When ScTaIr2Sb2 (Pmn2_1, orthorhombic) is calculated with DFT (r2SCAN), the polaron mass for holes is 0.68 m₀.

When zinc tantalate (ZnTa2O6) (P321, trigonal) is calculated with DFT (r2SCAN), the polaron mass for holes is 6.0 m₀.

We ran r2SCAN+rVV10 and r2SCAN on ZnIn3AsSe4 (P1, triclinic) and found that its polaron mass for holes is 0.58 m₀.

We ran DFT (r2SCAN) on La3AgSiSe7 (P6_3, hexagonal) and found that its polaron mass for holes is 1.5 m₀.

When Zn2Ti3O8 (C2/m) is calculated with DFT (r2SCAN), the polaron mass for holes is 5.4 m₀.

We ran DFT (r2SCAN) on ordered In0.25Al0.75P (P-43m, cubic) and found that its polaron mass for holes is 0.70 m₀.

When ε-Ag2V4O11 (C2/m) is calculated with DFT (r2SCAN), the polaron mass for holes is 7.0 m₀.

When Cd(OH)2 (P-3m1) is calculated with r2SCAN+rVV10 and r2SCAN, the polaron mass for holes is 3.1 m₀.

When CuGaTeS (Cc, monoclinic) is calculated with DFT (r2SCAN), the polaron mass for holes is 0.43 m₀.

We ran DFT (r2SCAN) on Al6Ge5 (R-3c, rhombohedral) and found that its polaron mass for holes is 0.36 m₀.

When Ba5P4 (Pnma, orthorhombic) is calculated with r2SCAN+rVV10 and r2SCAN, the polaron mass for holes is 1.2 m₀.

When Sr2GeSe4 (P2_1, monoclinic) is calculated with r2SCAN+rVV10 and r2SCAN, the polaron mass for holes is 1.5 m₀.

We ran r2SCAN+rVV10 and r2SCAN on Sr6TeSe5 (C2/m) and found that its polaron mass for holes is 1.2 m₀.

When Cd3BeTe4 (P-43m) is calculated with r2SCAN+rVV10 and r2SCAN, the polaron mass for holes is 0.89 m₀.

We ran DFT (r2SCAN) on LiHoS2 (R-3m) and found that its polaron mass for holes is 2.2 m₀.

When ZnSnP2 (P-4m2) is calculated with DFT (r2SCAN), the polaron mass for holes is 0.38 m₀.